Computed values

Q: What does r2SCAN give for the (100) surface of AsRu₅Ta₂ (space group Pbam, orthorhombic) (8.1 Å thin film)?
A: The work function is 4.25 eV.

Task: estimate the LDA result for a 2D sheet of Ga₂MgTe₄ (space group R3̄m, rhombohedral) (2L) (remark: doubtful).
Answer: work function 4.47 eV

Q: What does v2-sregTM give for the (11-20) surface of PdNiCu2 (space group R-3m) (5.2 Å film)?
A: The work function is 4.62 eV.

Task: estimate the r2SCAN result for the (112̄0) surface of AsPdSr (space group P6₃/mmc, hexagonal) (4.2 Å thin film).
Answer: work function 3.89 eV

Q: What does MVS give for a (010)-oriented film of C₅Ti₃V₂ (approximately 8 Å thick, with Cr on the outermost Ti sites) (remark: doubtful)?
A: The work function is 4.49 eV.

Task: estimate the PBEsol result for the (100) surface of Ti2Te (space group C2/m) (14.1 Å film).
Answer: work function 4.02 eV

Q: What does LDA give for the (101) surface of HfTi2Al4 (space group I4/mmm) (12.4 Å film)?
A: The work function is 4.59 eV.

Q: What does r2SCAN give for the (001) surface of AuNiSn₄ (space group P2₁/c, monoclinic) (6.6 Å thin film)?
A: The work function is 4.40 eV.

Q: What does r2SCAN give for the (110) surface of NiAl5 (space group P4/mmm) (3.9 Å film)?
A: The work function is 4.56 eV.

Task: estimate the PBEsol result for the (110) surface of AlCa₂Sr (space group P4mm, tetragonal) (5.4 Å thin film).
Answer: work function 2.76 eV

Task: estimate the HSE06 result for a (100)-oriented film of AlAu₂CaGa (approximately 8 Å thick, with In on the outermost Al sites).
Answer: work function 3.99 eV

Q: What does PBEsol give for a (001)-oriented film of MgZr (approx. thickness: 10 Å, orientation: {100} (parent cubic basis), substitution: Ag for outermost Mg)?
A: The work function is 3.75 eV.

Q: What does AM05 give for the (110) surface of Y3Pd2Al (space group P4/mmm) (4.9 Å film)?
A: The work function is 2.46 eV.

Task: estimate the HISS+SOC result for the (100) surface of Cu₂MgY₂ (space group P4/mbm, tetragonal) (3.8 Å thin film).
Answer: work function 3.02 eV

Task: estimate the HSE06 result for the (110) surface of MnTiVW (space group F4̄3m, cubic) (10.6 Å thin film).
Answer: work function 4.66 eV

Q: What does mBEEF give for the (101) surface of Ag₂AuMg₃ (space group P4/mmm, tetragonal) (9.3 Å thin film)?
A: The work function is 3.74 eV.

Task: estimate the r2SCAN result for the (010) surface of Ag₄Al₃ (space group Cm, monoclinic) (5.9 Å thin film).
Answer: work function 4.15 eV

Task: estimate the vdW-DF3-opt1 result for a (010)-oriented film of Cu₅Rh (approximately 7 Å thick, with Pt on the outermost Cu sites).
Answer: work function 5.79 eV

Task: estimate the BEEF-vdW result for the (100) surface of Co₃Ta (space group I4/mmm, tetragonal) (3.6 Å thin film).
Answer: work function 4.40 eV

Task: estimate the r2SCAN result for the (010) surface of Sr2Pt2Sn (space group C2/c) (8.9 Å film).
Answer: work function 3.15 eV

Task: estimate the r2SCAN+SOC result for the (100) surface of CaLa₂Pd₂ (space group P4/mbm, tetragonal) (11.9 Å thin film).
Answer: work function 2.74 eV

Task: estimate the v2-sregTM result for a (110)-oriented film of AuMgY₂ (ca. 8 Å thick).
Answer: work function 3.72 eV

Q: What does PBEsol give for a (100)-oriented film of In₃Pd₂ (approximately 11 Å thick, with Tl on the outermost In sites)?
A: The work function is 4.34 eV.

Task: estimate the r2SCAN+SOC result for bismuth substituting for selenium (BiSe) in a sheet of NbS₃SeW (1 of 6 replaced) (remark: doubtful).
Answer: work function 5.90 eV